Q: What does r2SCAN on r2SCAN+rVV10 geometries give for a Hf atom (bonded to 4 N, and to O of the surface) of intact adsorbed Hf(NMe2)4 on AlN(0001), with OH on three in four of the top Al atoms and H2O on the rest (coverage 1.00 per nm²) (remark: the slab has an unscreened polarization field; the surface is metastable, as it has a lower form; at best metastable, as a reacted form is lower)?
A: The ground-state partial charge on Hf from Bader analysis is 2.39 e, the Bader charge of Hf with the core hole (hole charge included) is 2.38 e and the adsorbate Bader electron gain in the core-hole state (overstates charge transfer) is 0.15.